Computed values

According to DFT (r2SCAN), Cd at the Mn position (CdMn) in Mn₃Fe₂Si₃ (P6₃/mcm) (on 1 of 12 sublattice sites) has an average DOS within approximately ±0.4 eV of the Fermi level of 0.510 states/eV per atom, a spin polarisation near the Fermi level of -37.58 %, a net spin magnetization integrated over the cell of 43.56 μ_B and a largest on-site spin moment of 3.269 μ_B. At the hybrid DFT (HSE06) level, BaScV2O8 (P-3m1) shows an average DOS within approximately ±0.4 eV of the Fermi level of 0.220 states/eV per atom, a spin polarisation near the Fermi level of -86.57 % and a largest on-site spin moment of 0.185 μ_B. According to hybrid DFT (HSE06), a neutral missing O atom (VO) (site 5 of 8) in Mg₅Zn₃O₈ (Pm) (supercell size: 32 atoms) has a calculated largest Eg near the Fermi energy of 1.674 eV and a calculated occupied-unoccupied gap of 1.558 eV. According to HSE12, the (100) surface of CdZn4SSe4 (I-4m2) (8.0 Å film) has a calculated electronic band gap of 2.93 eV.